Formula, Symmetry, Case, Functional, E_vac − E_F [eV]
Sc2MoC2Se(01-13) slab, No. 164, -, r2SCAN meta-GGA, 4.2
TcAlSi(001) slab, No. 129, -, r2SCAN meta-GGA, 3.1
Mo2Pt(311) slab, No. 63, -, r2SCAN meta-GGA, 4.6
Al3B, R-3m, (01-18) surface, r2SCAN meta-GGA, 4.1